Compound & System & Method & Remark & Result \\
\hline
nitrogen-on-oxygen substitutional defect in amorphous indium-gallium-zinc oxide (In:Ga:Zn molar ratio of 1:1:4) & at an O site originally bonded to Ga at 1.85 Å, Ga at 1.85 Å, Zn at 1.92 Å & HSE & a learned potential made the glass; not checked against measurements, and a related check on crystals missed; the RPA puts such levels lower in energy; one site in one model & transition level ε(+/-) measured down from the CBM 0.93 eV \\
CH$_{2}$CHCHCCH$_{2}$* dissociation to CH$_{2}$CCHCCH$_{2}$* and H* on NiSi(010) with mixed Ni/Si termination (indexed with b < a < c) & - & harmonic transition-state theory on optB88-vdW//rev-vdW-DF2 & the same calculation in rev-vdW-DF2 missed its lab check on barriers; only an estimate, as no saddle converged & log10(k$_{f}$/s⁻¹) at 200 °C 2.6; log10(k$_{f}$/s⁻¹) at 300 °C 4.4; log10(k$_{f}$/s⁻¹) at 400 °C 5.7; log10 k$_{b}$ (s⁻¹ per site, unit coverages) at 300 °C 4.0; base-10 logarithm of the reactive sticking coefficient at 300 °C 0.0 \\